First-principles data

Formula	Space group	System	Functional	Remark	Result
Mo3Ta4(0001) slab	#166	film thickness 6.5 Å	HSE03	doubtful	electronic DOS in a window of about ±0.2 eV centered on the Fermi energy 1.074 states/eV per atom
PbCr2Tl2O8	#166	-	PBEsol+U	-	calculated widest gap in the density of states around EF 2.251 eV; calculated energy gap between occupied and unoccupied states 2.251 eV
Ni3Pt	#139	-	HSEsol	-	electronic DOS in a window of about ±0.2 eV centered on the Fermi energy 0.418 states/eV per atom; spin polarization ratio near the Fermi energy -55.66 %; largest single-site spin moment (m_max) 1.092 μ_B
β-silver gallate(010) slab	-	film thickness 7.1 Å	HSE06	-	surface formation energy 1.05 J/m2